Calculated properties

formula	case	functional	remark	dissociation energy into 2 separate interstitial F atoms 7.0 Å into amorphous InGaZnO4 (positive if bound), Fermi level at the valence band maximum of amorphous InGaZnO4 [eV]	E_bind (>0 if bound) with respect to 2 separate F_i at 7.0 Å inside a-InGaZnO4, E_F at the a-InGaZnO4 mid-gap [eV]
O vacancy with 2 added F near the a-SiO2/a-InGaZnO4 interface (model 2)	6.6 Å into the amorphous InGaZnO4 from interface 1	r2SCAN	one site in one model; a nearby site is lower; a lower state of another sort isn't counted; a lower structure may be missing; not checked against measurements	2.55	3.63